Simulation summary

With PBEsol + transition-state theory with r2SCAN vibrations, we obtain for Mo3Si in Pm-3n (0.2 at.% excess Mo) (remark: the same calculation in r2SCAN missed its lab check on diffusion in compounds; a lower path may exist) an Arrhenius activation energy of the mass-transport diffusion coefficient of complete formula units (not a tracer coefficient) at 300 °C of 5.54 eV, a log10 of the mass-transport (not tracer) diffusion coefficient of whole formula units in cm²/s at 100 °C of -77.3, a log10 of the mass-transport (not tracer) diffusion coefficient of whole formula units in cm²/s at 300 °C of -51.1 and a log10 of the mass-transport (not tracer) diffusion coefficient of whole formula units in cm²/s at 400 °C of -43.9.

With ωB97M-V//ωB97X-D3(BJ), we obtain for the protonolysis reaction AlH(CH3)2(g) + HI(g) → AlH(CH3)I(g) + CH4(g) (remark: this method missed its lab check on activation energies) a 298 K activation enthalpy for the singlet channel measured from the separated-reactant asymptote of 8.9 kJ mol⁻¹.

With harmonic transition-state theory on rev-vdW-DF2, we obtain for the bond scission of adsorbed SiH2F2 that gives SiH2F* and F* on ruthenium (0001) (remark: this method missed its lab check on barriers; the path may rise further; it probably has a faster way to split; only an estimate, as no saddle converged; a reactant or product has no intact minimum) a log10 kb (s⁻¹ per site, unit coverages) at 300 °C of 0.7.

Calculations on the point defect Si(i) in beta-silicon carbide (3C polytype, charge +1, spin 1/2, about Cs symmetry, nucleus: Si with 4 C at 1.80 to 1.93 Å and 1 Si at 2.32 Å, 2.32 Å from the atom with the most spin) with PBEsol on HSE06 geometries (remark: this charge is never the stable one; the state is in doubt; the isotropic part lacks core polarization) yield a ²⁹Si Fermi contact term of -36.6 MHz and an axial component b of the ²⁹Si hyperfine tensor (A∥ = a + 2b) of 0.01 MHz.